Simulation summary

## (012) SrPrInO4 surface in P212121
r2SCAN results
specific surface energy: 1.2 J/m²

## alpha-V2O5, element: V
PBEsol+U+V (U and V by linear response) results
maximum atomic moment m_max within PBEsol+U+V: 0.00 μB

## (001) Ba3Hf2Se7 surface in I4/mmm
r2SCAN results
specific surface energy: 0.3 J/m²

## (010) ScNiAl2 surface in Cmcm
the study of adsorption in the RPA (on RPBE's orbitals and structures) results
RPA site energy difference for adsorbed H (atop minus most favorable other site): 0.30 eV

## Ba2Bi2O5 in P21/c, interstitial Cl
the study of a defect (r2SCAN, against HSE06's band edges) results
E_form (mid-gap Fermi level, growth conditions favoring the defect): 2.95 eV
ΔEf of the interstitial (EF at mid-gap, μ of the pure element): 0.59 eV

## Ta13Sn3 in Amm2
r2SCAN results
cell volume per atom: 19 Å^3/atom

## NASICON-type PbTi4(PO4)6
the study of doping limits (r2SCAN+rVV10, against HSE06's band edges) results
CBM energy minus n-type Fermi-level pinning energy: 0.37 eV

## ZnAl2O4 spinel
HSE06 results
calculated band-gap energy: 6.0 eV